Calculated properties

[r²SCAN on HSE06 geometries] silicon, substitutional indium impurity next to interstitial cobalt (In_Si–Co_i), charge 0, spin 1, about C3v symmetry, nucleus: Co with 9 Si at 2.46 to 2.80 Å and 1 In at 2.57 Å, part of the defect and with the most spin (remark: transition-metal guests' couplings missed their lab check; the orbital term is left out, and may be large; in a test radical the isotropic part was over 25% off the all-electron value): ⁵⁹Co isotropic hyperfine parameter a = -98.5 MHz, anisotropic ⁵⁹Co hyperfine parameter b (A∥ = a + 2b) = 8.82 MHz